1. Rb<sub>2</sub>Pd<sub>3</sub>S<sub>4</sub> (space group Fddd): r2SCAN+rVV10 density 4.74 g cm⁻³, signed distance to the hull of all other phases (positive above) -48 meV atom⁻¹, cohesive energy of the solid 3.87 eV atom⁻¹